Computed values

Task: estimate the HSE12s result for the (110) surface of BeZnS2 (space group Pmn21) (9.7 Å film).
Answer: ionization energy 6.21 eV

Q: What does LDA give for a nanosheet of CuC$_{2}$NH$_{2}$Br?
A: The ionization energy is 4.70 eV.